Calculated properties

1. Ag2Al2STe3 [C2]: LDA (remark: doubtful: it includes the strain energy of another functional's geometry) ΔH_f -0.39 eV atom⁻¹
2. ordered In0.8Ga0.2As [I-4]: PET-OMat-S (machine-learned potential) ΔH_f -0.25 eV atom⁻¹
3. ordered Mg0.5Hg0.5MoN2 [P-3m1]: optB88-vdW (remark: doubtful: it includes the strain energy of another functional's geometry) ΔH_f -0.78 eV atom⁻¹
4. W2SnSe5Te [Cm]: optPBE-vdW ΔH_f -0.24 eV atom⁻¹
5. BaSrCaS3 [C2/m]: HSE06 ΔH_f -2.29 eV atom⁻¹
6. AlLaSn [P63/mmc]: GGA-PBEsol ΔH_f -0.62 eV atom⁻¹
7. ScAlWO6 [P312]: r²SCAN ΔH_f -3.00 eV atom⁻¹
8. Pt2CuAl [Pmmm]: MS-B86bl ΔH_f -0.74 eV atom⁻¹